At the vdW-DF-C09 level, a neutral Si-on-Ge antisite (site 5 of 5) in Si8Ge5Sn3 (space group P3m1) (64-atom cell, from the pure elements) (remark: doubtful: it includes the strain energy of another functional's geometry) shows a defect formation enthalpy ΔH$_f$ of 0.0 eV.

At the r2SCAN+SOC level, a neutral tungsten-site vacancy (site 3 of 4) in monoclinic W$_7$MoN$_8$ (space group P2, No. 3) (32-atom cell, from the pure elements) (remark: doubtful: it includes the strain energy of another functional's geometry) shows a defect formation enthalpy ΔH$_f$ of -2.8 eV.

At the optB88-vdW level, a neutral Sr vacancy in SrCo2N2 (space group I4/mcm) (30-atom cell, from the pure elements) (remark: doubtful: it includes the strain energy of another functional's geometry) shows a defect formation enthalpy ΔH$_f$ of 4.1 eV.

According to HSE06+D3(BJ), a neutral selenium-site vacancy (site 2 of 5) in trigonal SnPt$_2$SSe$_5$ (space group P3m1, No. 156) (36-atom cell, from the pure elements) (remark: doubtful: it includes the strain energy of another functional's geometry) has a defect formation enthalpy ΔH$_f$ of 2.7 eV.